First-principles data

r2SCAN+rVV10 run on HNEtMe adsorbed on bare W(110), coverage 0.88 per nm², intact finished: shortest interfacial N-W bond, adsorbate N to substrate W = 2.32 Å, largest C-N bond length change, adsorbed minus free molecule = 0.037 Å, largest C-H bond length change, adsorbed minus free molecule = -0.010 Å